1. monoclinic InGaAlAs3 (Pm): r²SCAN average volume per atom 24.6 Å^3/atom